Calculated properties

Calculations on face-centered cubic Rh(110) with one adsorbed H atom in each surface cell (surface area per cell: 123 Å²) with DFT-r2SCAN yield a mean Rh-H bond length between added atoms and the substrate of 1.85 Å.